Relaxed structures from a DFT study of N on O's site near the interface of amorphous Al2O3 on amorphous InGaZnO4

They can include metastable forms and reference structures, such as a clean host or a free molecule. Learned potentials proposed many of the starting structures, and made any amorphous part.

A periodic cell (Al52Ga20In20NO157Zn20, charge +1), relaxed in HSE06:
270
Lattice="11 0 0 0 11 0 0 0 25.6374" pbc="T T T"
O 0.256 10.063 0.137
Ga 8.351 3.634 0.238
O 7.576 9.483 0.243
Zn 3.583 0.46 0.625
In 2.621 3.922 0.559
Zn 6.899 0.241 0.735
O 5.665 7.212 0.651
O 9.048 5.209 0.987
Ga 5.665 5.319 1.08
In 0.002 6.064 1.116
In 3.548 7.563 1.083
O 1.34 7.753 1.079
In 9.419 9.097 1.056
O 5.753 3.173 1.235
O 3.815 5.434 1.275
Zn 10.971 2.659 1.533
O 9.066 2.561 1.612
O 3.278 9.807 1.641
O 3.205 2.112 1.668
Zn 1.384 9.847 1.775
O 0.959 4.291 2.09
O 5.713 0.216 2.346
O 0.734 0.982 2.319
O 9.595 7.448 2.43
O 8.829 10.597 2.499
Ga 5.439 2.017 2.585
O 6.395 5.576 2.835
Zn 8.424 5.7 2.799
O 4.353 7.713 3.091
Ga 2.309 1.69 3.234
Ga 10.361 0.226 3.304
O 0.323 9.576 3.429
Zn 8.745 2.801 3.491
O 1.055 6.57 3.534
In 4.212 9.843 3.53
O 6.946 2.022 3.801
Ga 10.708 7.8 3.849
O 4.217 2.567 3.936
Ga 1.348 4.75 3.896
Zn 5.051 4.662 3.997
O 9.288 4.513 4.159
Zn 2.883 7.024 4.183
In 7.424 10.883 4.184
O 2.748 0.227 4.308
O 1.519 2.916 4.32
In 6.082 7.369 4.343
O 3.231 5.121 4.423
O 5.98 9.463 4.542
O 9.902 1.437 4.593
O 7.972 6.989 5.034
O 2.95 8.706 5.12
Zn 1.383 9.805 5.106
N 4.342 2.355 5.401
O 6.396 4.304 5.42
Ga 6.225 2.479 5.538
O 8.814 9.999 5.503
O 10.771 8.005 5.633
Zn 0.208 2.831 5.728
O 0.967 4.842 5.876
In 8.393 5.098 5.909
O 5.074 6.758 6.114
Zn 3.187 0.891 6.239
O 7.169 1.059 6.171
In 2.913 3.882 6.182
In 9.704 0.49 6.618
In 8.845 8.219 6.638
Zn 0.456 6.501 6.714
O 0.676 10.63 6.683
In 3.927 8.272 6.899
O 1.793 2.34 7.1
O 9.935 2.551 7.168
O 4.314 10.473 7.162
O 9.546 6.256 7.335
Zn 5.733 5.325 7.378
O 1.818 7.707 7.619
O 7.557 4.424 7.747
In 6.585 10.806 7.724
O 4.209 4.127 7.769
O 7.14 8.779 7.76
Ga 0.862 9.326 7.954
O 8.585 0.399 8.424
In 8.18 2.565 8.545
O 10.174 8.866 8.511
O 6.135 1.897 8.638
In 0.449 2.926 8.741
Ga 4.463 2.666 8.819
Zn 8.721 5.492 8.978
O 4.277 8.399 8.952
Ga 3.985 10.298 9.046
O 5.881 6.104 9.242
O 3.526 1.14 9.285
O 2.068 9.781 9.317
O 0.122 1.079 9.613
O 9.588 3.807 9.628
Zn 2.304 7.664 9.589
In 6.351 8.134 9.582
O 5.812 10.363 9.733
O 1.734 3.922 10.013
Ga 9.999 7.93 10.102
Zn 1.838 0.502 10.175
O 8.35 7.038 10.191
In 9.493 0.198 10.427
O 0.519 6.976 10.431
O 4.529 3.53 10.486
Ga 4.76 5.366 10.463
Zn 6.193 1.166 10.558
O 8.059 1.705 10.661
O 3.272 6.503 10.774
Ga 2.86 3.087 11.277
O 9.765 9.362 11.307
In 1.192 5.386 11.623
In 9.237 3.065 11.68
O 2.24 1.457 11.774
O 3.374 9.4 11.892
Zn 7.572 6.362 11.977
Ga 4.241 7.592 12.014
O 5.902 8.539 11.978
O 5.485 6 12.086
O 5.293 1.227 12.233
O 0.025 3.703 12.302
O 8.152 4.629 12.449
Zn 4.969 10.366 12.46
O 10.115 1.05 12.572
O 2.825 4.349 12.573
Ga 0.919 1.277 13.011
Ga 9.807 8.94 13.112
O 8.3 7.799 13.236
Ga 2.271 9.127 13.354
Zn 4.375 4.95 13.468
O 3.273 7.379 13.538
O 0.542 8.292 13.456
Ga 5.977 2.055 13.681
O 0.557 5.651 13.667
O 7.826 2.223 13.79
Ga 6.681 8.473 13.78
O 1.491 10.767 13.906
O 5.891 3.856 14.012
Al 0.067 4.03 14.103
Al 7.761 4.101 14.085
O 6.248 10.22 14.098
O 0.875 2.467 14.364
O 9.503 9.991 14.579
Al 0.637 7.005 14.687
In 9.32 1.105 14.767
O 9.438 3.852 14.873
O 7.467 5.613 15.07
O 3.086 9.261 15.13
O 5.737 7.639 15.241
Al 3.639 7.536 15.343
O 5.336 1.487 15.364
O 4.132 5.724 15.372
O 10.194 7.279 15.639
Al 1.913 10.472 15.64
Al 6.192 10.969 15.691
O 3.06 3.416 15.809
Al 5.832 5.733 15.849
O 1.974 6.793 15.768
Al 1.385 2.536 16.09
O 0.676 4.281 16.079
Al 2.459 5.067 16.088
Al 8.634 6.527 16.085
Al 9.814 9.021 16.055
O 7.84 0.348 16.221
O 2.225 1.02 16.314
Al 4.601 2.799 16.383
O 8.177 8.292 16.362
O 0.447 9.707 16.381
O 10.504 1.895 16.493
Al 9.8 3.595 16.689
O 5.745 4.136 16.784
O 5.525 9.788 16.808
Al 6.505 8.254 16.937
O 8.931 5.176 17.225
O 8.072 2.85 17.264
O 3.953 7.694 17.298
O 6.662 6.425 17.38
Al 7.275 4.364 17.639
O 2.711 10.198 17.715
Al 7.913 1.189 17.768
Al 4.17 9.343 17.834
O 4.287 1.96 17.887
O 2.513 5.231 17.857
Al 2.636 1.08 18.133
O 1.529 2.594 18.076
Al 0.971 9.614 18.084
Al 2.717 6.901 18.324
O 10.326 3.535 18.521
O 6.49 0.574 18.627
Al 1.144 4.333 18.634
O 1.374 7.988 18.586
O 10.18 9.11 18.554
Al 10.887 1.808 18.658
O 6.733 8.528 18.717
O 9.319 0.845 18.773
O 0.853 0.218 18.874
O 0.113 5.775 18.901
Al 9.453 5.077 19.235
Al 7.206 6.819 19.158
O 7.455 4.788 19.349
Al 10.694 7.463 19.287
Al 5.112 1.557 19.416
O 8.941 6.864 19.357
O 4.539 9.386 19.621
Al 9.476 10.319 19.632
Al 6.382 10.008 19.763
O 3.37 0.923 19.857
O 3.451 6.764 19.934
O 1.884 4.273 20.329
O 5.921 2.88 20.398
O 5.945 6.44 20.362
O 0.463 1.913 20.509
O 7.995 10.17 20.494
Al 4.82 7.798 20.727
Al 0.95 0.218 20.763
Al 6.131 4.684 20.794
O 5.602 0.414 20.854
Al 3.788 10.521 20.906
O 9.76 4.71 20.963
O 0.118 7.498 21.01
O 2.084 9.847 20.952
Al 2.943 5.508 21.056
O 10.444 10.37 21.069
O 6.142 8.849 21.449
Al 1.323 3.047 21.462
Al 6.525 1.766 21.724
O 4.359 4.607 21.656
Al 0.047 5.785 21.833
Al 1.677 8.165 21.788
O 3.596 8.212 22.012
Al 7.562 9.605 22.102
O 8.181 2.348 22.166
O 1.814 6.284 22.16
O 7.156 4.864 22.319
O 2.715 2.427 22.435
Al 8.835 4.174 22.396
O 0.471 3.978 22.64
O 3.947 10.919 22.706
O 0.934 0.452 22.758
Al 10.475 10.066 22.793
Al 4.128 3.386 22.919
O 8.993 8.95 22.906
O 7.07 0.129 23.037
O 5.582 2.392 23.112
O 9.788 5.927 23.104
Al 2.568 0.835 23.233
O 0.729 8.826 23.263
O 5.019 6.444 23.636
Al 4.154 7.919 23.64
Al 8.431 1.477 23.711
Al 5.399 10.841 23.726
Al 6.552 5.729 23.756
Al 9.245 7.405 23.794
O 9.79 0.366 23.957
O 9.264 3.52 24.129
O 5.401 9.133 24.219
Al 0.046 3.822 24.305
O 7.568 7.115 24.261
O 4.025 3.448 24.684
Al 0.45 0.638 24.776
O 2.833 8.118 24.762
O 2.252 0.558 24.892
Al 1.032 8.43 25.009
Al 5.689 2.662 25.06
O 6.637 4.553 25.135
O 5.218 0.796 25.21
O 7.471 1.939 25.16
O 0.386 2.348 25.239
O 0.996 4.968 25.215
O 10.255 7.715 25.221
Al 6.558 8.223 25.217

A periodic cell (Al52Ga20In20NO157Zn20, charge +1), relaxed in HSE06:
270
Lattice="11 0 0 0 11 0 0 0 25.6374" pbc="T T T"
O 0.255 10.059 0.133
Ga 8.357 3.633 0.227
O 7.571 9.475 0.247
Zn 3.597 0.456 0.602
In 2.621 3.901 0.55
O 5.657 7.195 0.636
Zn 6.882 0.241 0.681
O 9.051 5.2 0.999
In 3.528 7.517 1.05
Ga 5.671 5.304 1.079
In 0.006 6.052 1.133
O 1.332 7.741 1.058
In 9.418 9.084 1.06
O 5.764 3.175 1.217
O 3.816 5.407 1.275
Zn 10.969 2.637 1.527
O 3.282 9.752 1.542
O 9.065 2.542 1.593
O 3.208 2.106 1.653
Zn 1.395 9.821 1.76
O 0.963 4.256 2.104
O 5.644 0.221 2.238
O 0.757 0.976 2.329
O 9.615 7.44 2.439
O 8.867 10.558 2.531
Ga 5.447 2.009 2.555
O 6.399 5.572 2.835
Zn 8.433 5.685 2.815
O 4.359 7.672 3.074
Ga 2.324 1.693 3.23
Ga 10.399 0.208 3.319
O 0.378 9.57 3.444
In 4.299 9.791 3.364
Zn 8.752 2.773 3.473
O 1.092 6.571 3.481
O 6.955 1.96 3.771
Ga 10.75 7.791 3.847
O 4.237 2.572 3.914
Ga 1.359 4.739 3.892
Zn 5.05 4.673 4.015
O 2.857 0.164 4.197
O 9.28 4.479 4.159
Zn 2.896 7.013 4.196
In 7.509 10.866 4.241
In 6.109 7.353 4.34
O 1.55 2.878 4.375
O 6.035 9.452 4.441
O 3.233 5.099 4.46
O 9.883 1.409 4.59
O 7.99 6.965 5.051
O 2.994 8.692 5.149
Zn 1.445 9.812 5.115
N 4.378 2.326 5.364
O 6.429 4.276 5.386
Ga 6.27 2.47 5.507
O 10.785 7.988 5.63
O 8.831 10.001 5.605
Zn 0.127 2.926 5.761
O 0.902 4.879 5.776
Zn 3.751 0.577 5.917
In 8.414 5.065 5.928
O 5.103 6.726 6.105
O 7.107 1.006 6.166
In 2.848 3.777 6.173
In 9.757 0.519 6.669
Zn 0.46 6.489 6.71
In 8.868 8.19 6.661
O 0.69 10.616 6.675
In 3.92 8.175 6.932
O 9.745 2.604 7.119
O 1.526 2.599 7.224
O 4.457 10.345 7.159
Zn 5.714 5.305 7.383
O 9.558 6.228 7.356
O 1.82 7.673 7.639
O 4.205 4.079 7.711
O 7.51 4.453 7.759
O 7.163 8.724 7.802
In 6.655 10.754 7.765
Ga 0.87 9.305 7.936
O 8.594 0.392 8.454
O 10.186 8.851 8.511
In 8.137 2.58 8.56
O 6.129 1.88 8.653
Ga 4.456 2.654 8.801
In 0.334 3.097 8.818
Zn 8.643 5.533 8.988
O 4.259 8.378 8.982
Ga 3.988 10.277 9.047
O 3.519 1.116 9.184
O 5.853 6.094 9.257
O 2.063 9.803 9.295
O 0.058 1.177 9.589
Zn 2.284 7.68 9.63
In 6.34 8.119 9.619
O 9.512 3.862 9.662
O 5.804 10.348 9.756
Zn 1.799 0.601 10.02
O 1.7 4.014 10.08
Ga 9.99 7.95 10.118
O 8.334 7.06 10.219
In 9.497 0.227 10.459
O 4.486 3.524 10.469
Ga 4.737 5.358 10.479
O 0.513 7.017 10.475
Zn 6.184 1.161 10.566
O 8.041 1.723 10.675
O 3.257 6.5 10.802
Ga 2.821 3.121 11.291
O 9.752 9.379 11.321
O 2.205 1.466 11.7
In 9.207 3.073 11.714
In 1.189 5.425 11.67
O 3.386 9.381 11.891
Zn 7.566 6.374 12.002
Ga 4.242 7.58 12.033
O 5.911 8.52 11.992
O 5.473 5.984 12.1
O 5.283 1.223 12.238
O 10.998 3.719 12.318
O 8.132 4.642 12.473
Zn 4.971 10.358 12.458
O 10.113 1.047 12.566
O 2.813 4.342 12.624
Ga 0.924 1.281 12.979
Ga 9.809 8.953 13.127
O 8.308 7.803 13.258
Ga 2.271 9.126 13.346
Zn 4.375 4.937 13.487
O 3.259 7.374 13.548
O 0.541 8.298 13.471
Ga 5.98 2.048 13.68
O 0.54 5.661 13.695
O 7.832 2.225 13.782
Ga 6.689 8.477 13.796
O 1.508 10.777 13.881
O 5.889 3.846 14.034
Al 0.06 4.03 14.115
Al 7.752 4.104 14.104
O 6.252 10.225 14.098
O 0.855 2.451 14.358
O 9.509 10 14.598
Al 0.632 7.019 14.711
In 9.331 1.112 14.769
O 9.429 3.848 14.885
O 7.462 5.619 15.081
O 3.088 9.268 15.125
O 5.732 7.643 15.245
Al 3.636 7.542 15.347
O 5.338 1.487 15.365
O 4.13 5.729 15.38
Al 1.915 10.484 15.617
O 10.195 7.291 15.67
Al 6.196 10.973 15.691
O 3.06 3.418 15.8
O 1.974 6.8 15.785
Al 5.828 5.742 15.86
Al 1.385 2.536 16.082
O 0.677 4.278 16.07
Al 2.459 5.067 16.085
Al 8.631 6.538 16.092
Al 9.814 9.034 16.088
O 7.842 0.357 16.219
O 2.229 1.023 16.305
Al 4.604 2.805 16.375
O 8.167 8.302 16.358
O 0.461 9.717 16.368
O 10.505 1.897 16.503
Al 9.794 3.597 16.695
O 5.742 4.144 16.79
O 5.526 9.794 16.806
Al 6.499 8.259 16.939
O 8.929 5.182 17.228
O 8.068 2.858 17.267
O 3.955 7.702 17.297
O 6.66 6.432 17.386
Al 7.272 4.372 17.642
O 2.717 10.21 17.72
Al 7.91 1.196 17.766
Al 4.172 9.351 17.831
O 4.287 1.968 17.879
O 2.514 5.231 17.854
Al 2.64 1.087 18.125
O 1.53 2.597 18.07
Al 0.982 9.624 18.069
Al 2.711 6.905 18.311
O 10.327 3.54 18.519
O 10.169 9.116 18.511
O 6.486 0.579 18.62
Al 10.886 1.81 18.647
Al 1.142 4.335 18.629
O 1.371 7.997 18.574
O 6.731 8.535 18.717
O 9.315 0.851 18.769
O 0.845 0.22 18.866
O 0.113 5.78 18.887
Al 9.454 5.085 19.229
Al 7.207 6.827 19.159
O 7.457 4.8 19.349
Al 10.695 7.469 19.27
Al 5.11 1.565 19.408
O 8.944 6.874 19.351
O 4.54 9.394 19.616
Al 9.475 10.319 19.613
O 3.37 0.932 19.849
Al 6.38 10.018 19.758
O 3.448 6.772 19.922
O 1.877 4.277 20.323
O 5.925 2.891 20.379
O 5.944 6.45 20.36
O 0.459 1.915 20.501
O 7.997 10.169 20.481
Al 4.817 7.805 20.717
Al 0.946 0.22 20.754
O 5.607 0.427 20.849
Al 6.13 4.693 20.787
O 2.081 9.849 20.937
Al 3.781 10.526 20.892
O 9.765 4.713 20.955
Al 2.941 5.513 21.042
O 0.12 7.504 20.992
O 10.443 10.362 21.05
O 6.138 8.858 21.445
Al 1.317 3.05 21.456
O 4.356 4.612 21.638
Al 6.527 1.786 21.706
Al 0.046 5.793 21.822
Al 1.677 8.168 21.776
O 3.594 8.214 22
O 1.812 6.287 22.149
Al 7.566 9.603 22.088
O 8.186 2.346 22.16
O 7.161 4.867 22.308
O 2.713 2.432 22.425
Al 8.841 4.179 22.393
O 0.47 3.98 22.639
O 0.933 0.45 22.742
O 3.94 10.92 22.687
Al 10.475 10.062 22.777
Al 4.125 3.395 22.904
O 8.993 8.947 22.893
O 7.074 0.12 23.031
O 5.59 2.417 23.09
O 9.787 5.936 23.089
Al 2.565 0.839 23.221
O 0.725 8.826 23.25
O 5.018 6.434 23.617
Al 4.149 7.906 23.625
Al 8.419 1.451 23.692
Al 6.554 5.727 23.747
Al 5.394 10.825 23.697
Al 9.24 7.408 23.788
O 9.79 0.357 23.944
O 9.266 3.54 24.127
O 5.389 9.125 24.215
Al 0.046 3.817 24.305
O 7.564 7.116 24.254
O 4.026 3.452 24.669
O 2.816 8.076 24.732
Al 0.448 0.629 24.767
O 2.25 0.558 24.879
Al 5.694 2.668 25.033
Al 1.022 8.417 24.993
O 7.473 1.933 25.142
O 6.644 4.55 25.122
O 5.211 0.806 25.16
O 0.381 2.338 25.233
O 0.994 4.957 25.228
O 10.245 7.715 25.214
Al 6.55 8.218 25.213

A periodic cell (Al52Ga20In20NO157Zn20, net moment 1 μB), relaxed in HSE06:
270
Lattice="11 0 0 0 11 0 0 0 25.6374" pbc="T T T"
O 7.585 9.475 0.211
O 0.268 9.914 0.226
Ga 8.303 3.766 0.297
In 2.59 3.965 0.475
Zn 6.919 0.237 0.644
O 5.702 7.208 0.625
Zn 3.543 0.555 0.66
In 9.411 9.082 1.044
Ga 5.696 5.325 1.055
O 8.986 5.335 1.079
In 10.955 6.145 1.139
In 3.584 7.531 1.054
O 1.396 7.717 1.103
O 5.852 3.23 1.158
O 3.843 5.41 1.267
O 3.057 2.223 1.619
O 9.079 2.688 1.6
Zn 10.989 2.891 1.604
O 3.344 9.815 1.568
O 0.391 0.964 1.717
Zn 1.467 9.646 1.819
O 0.916 4.479 2.167
O 5.82 0.291 2.312
O 9.664 7.546 2.517
O 8.813 10.57 2.478
Ga 5.82 2.112 2.553
O 6.389 5.584 2.839
Zn 8.45 5.81 2.938
Ga 10.38 0.295 3.08
O 4.305 7.715 3.062
Ga 2.863 2.035 3.42
In 4.287 9.887 3.445
Zn 8.849 2.865 3.503
O 0.423 9.734 3.492
O 1.073 6.733 3.689
O 7.166 2.054 3.811
O 4.617 2.683 3.854
Ga 1.348 4.889 3.938
Ga 10.755 7.988 3.949
Zn 5.001 4.685 3.957
O 2.92 0.355 4.096
In 7.395 10.911 4.131
O 9.324 4.544 4.26
Zn 2.893 7.125 4.256
In 6.024 7.335 4.282
O 1.647 3.01 4.355
O 6.035 9.396 4.407
O 10.117 1.461 4.475
O 3.209 5.188 4.52
O 7.907 6.904 4.992
Zn 1.636 10.206 5.031
O 2.979 8.839 5.12
Ga 5.749 2.433 5.501
O 6.22 4.239 5.481
O 8.771 10.066 5.489
Zn 0.068 2.991 5.646
O 10.634 8.109 5.745
O 0.845 4.91 5.849
O 6.629 0.893 5.949
In 8.256 5.004 5.952
O 5.057 6.846 6.112
In 2.745 3.949 6.269
In 9.77 0.546 6.481
N 4.169 2.311 6.615
In 8.66 8.227 6.56
Zn 0.287 6.533 6.712
O 0.833 10.735 6.733
In 3.873 8.308 6.921
O 9.682 2.605 7.016
Zn 2.675 0.962 7.195
O 1.412 2.531 7.184
Zn 5.632 5.382 7.349
O 4.155 10.411 7.307
O 9.395 6.297 7.364
O 1.734 7.683 7.605
In 6.381 10.814 7.665
O 7.421 4.425 7.784
O 7.056 8.802 7.787
O 4.006 4.396 7.868
Ga 0.818 9.292 7.912
O 8.459 0.401 8.153
In 8.09 2.544 8.511
Ga 4.449 2.642 8.571
O 6.122 1.838 8.722
O 10.134 9.041 8.653
In 0.234 3.015 8.834
Zn 8.557 5.497 9.004
O 4.193 8.321 9.014
O 3.331 1.123 9.182
Ga 3.892 10.209 9.2
O 5.869 6.096 9.257
O 1.967 9.742 9.355
O 10.987 1.085 9.571
O 9.431 3.78 9.641
Zn 2.252 7.59 9.577
In 6.29 8.121 9.62
O 5.721 10.336 9.788
O 1.664 3.901 10.018
In 9.392 10.9 9.976
Zn 1.665 0.462 10.198
O 8.314 7.044 10.218
Ga 9.983 7.888 10.151
O 4.494 3.448 10.332
Ga 4.713 5.291 10.419
O 0.483 6.909 10.398
Zn 6.196 1.159 10.592
O 8.129 1.464 10.614
O 3.225 6.436 10.776
Ga 2.862 3.013 11.175
O 9.754 9.355 11.315
In 1.203 5.324 11.613
O 2.179 1.419 11.742
In 9.198 2.828 11.754
O 3.376 9.369 11.87
Zn 7.556 6.267 11.984
Ga 4.223 7.524 12
O 5.886 8.482 11.977
O 5.453 5.931 12.051
O 5.268 1.206 12.249
O 10.941 3.704 12.264
O 8.116 4.508 12.405
Zn 4.984 10.324 12.448
O 2.865 4.261 12.495
O 10.146 1.095 12.828
Ga 0.965 1.274 13.1
Ga 9.797 8.929 13.117
O 8.299 7.75 13.219
O 0.548 8.274 13.442
Ga 2.287 9.113 13.36
Zn 4.351 4.891 13.463
O 3.269 7.356 13.534
Ga 5.947 2.031 13.706
O 0.626 5.607 13.664
O 7.797 2.181 13.797
Ga 6.688 8.431 13.774
O 1.544 10.751 13.949
O 5.879 3.832 14.031
Al 0.059 4 14.045
Al 7.76 4.055 14.071
O 6.252 10.181 14.09
O 1.035 2.565 14.353
O 9.49 9.927 14.606
Al 0.661 6.978 14.67
In 9.312 1.057 14.809
O 9.456 3.831 14.851
O 7.475 5.576 15.049
O 3.123 9.23 15.128
O 5.752 7.604 15.235
Al 3.656 7.507 15.345
O 5.325 1.448 15.389
O 4.139 5.699 15.364
O 10.209 7.23 15.615
Al 1.963 10.436 15.69
Al 6.192 10.929 15.688
Al 5.84 5.687 15.84
O 1.987 6.777 15.768
O 3.088 3.412 15.86
Al 1.418 2.536 16.105
Al 2.463 5.054 16.114
Al 8.646 6.487 16.066
Al 9.841 8.966 16.064
O 7.832 0.311 16.233
O 0.682 4.275 16.159
O 2.251 1.008 16.328
Al 4.608 2.761 16.429
O 8.2 8.242 16.377
O 0.471 9.661 16.39
O 10.539 1.879 16.458
Al 9.842 3.582 16.671
O 5.76 4.099 16.788
O 5.54 9.749 16.807
Al 6.521 8.215 16.94
O 8.088 2.806 17.244
O 8.936 5.142 17.207
O 3.971 7.666 17.304
O 6.665 6.389 17.371
Al 7.296 4.317 17.629
O 2.73 10.163 17.696
Al 7.907 1.155 17.783
O 4.302 1.933 17.941
O 2.541 5.22 17.881
Al 4.195 9.313 17.851
O 1.544 2.581 18.08
Al 0.985 9.583 18.101
Al 2.638 1.059 18.158
Al 2.742 6.885 18.346
O 10.322 3.514 18.509
Al 1.149 4.316 18.622
O 1.381 7.95 18.579
O 10.196 9.095 18.577
O 6.493 0.538 18.652
Al 10.894 1.797 18.656
O 6.739 8.493 18.72
O 0.875 0.21 18.84
O 9.334 0.815 18.757
O 0.117 5.754 18.889
Al 9.462 5.051 19.216
Al 7.209 6.783 19.151
O 7.47 4.742 19.336
O 8.944 6.834 19.335
Al 10.696 7.439 19.284
Al 5.122 1.508 19.479
O 4.554 9.352 19.632
Al 9.486 10.307 19.659
Al 6.384 9.969 19.793
O 3.344 0.882 19.893
O 3.473 6.749 19.954
O 1.872 4.259 20.341
O 5.958 6.39 20.354
O 0.453 1.92 20.456
O 5.99 2.805 20.455
O 7.997 10.177 20.504
Al 0.973 0.205 20.725
Al 4.856 7.769 20.74
Al 6.158 4.626 20.787
O 2.059 9.761 20.849
O 5.575 0.355 20.883
O 9.774 4.713 20.945
Al 3.752 10.461 20.949
O 0.108 7.476 21.009
Al 2.954 5.48 21.053
O 10.442 10.383 21.09
Al 1.304 3.013 21.469
O 6.208 8.789 21.451
O 4.378 4.573 21.632
Al 6.605 1.666 21.811
Al 0.066 5.782 21.809
Al 1.663 8.177 21.769
O 3.622 8.271 21.997
Al 7.595 9.626 22.13
O 8.265 2.352 22.244
O 1.836 6.293 22.15
O 7.189 4.859 22.301
Al 8.873 4.206 22.388
O 0.999 0.471 22.535
O 2.691 2.462 22.496
O 0.449 3.991 22.631
O 3.864 10.944 22.751
Al 4.148 3.365 22.904
Al 10.607 10.246 22.871
O 6.998 0.114 22.999
O 9.06 9.083 22.983
O 5.61 2.391 23.119
O 9.793 5.944 23.085
Al 2.466 0.861 23.3
O 0.763 8.861 23.269
O 5.041 6.47 23.581
Al 4.155 7.934 23.622
Al 6.583 5.773 23.701
Al 5.353 10.854 23.716
Al 9.289 7.469 23.751
Al 8.702 1.731 23.86
O 9.991 0.535 24.174
O 9.314 3.551 24.192
O 7.59 7.174 24.177
O 5.373 9.148 24.23
Al 0.101 3.934 24.319
O 4.069 3.484 24.669
O 2.838 8.065 24.751
O 2.14 0.538 24.956
Al 5.718 2.651 25.012
Al 1.048 8.403 25.002
O 6.699 4.63 25.095
O 5.195 0.82 25.21
O 7.504 1.965 25.166
O 1.003 5.132 25.212
O 10.271 7.669 25.218
Al 6.564 8.232 25.173
O 0.569 2.57 25.32
Al 0.433 0.745 25.486
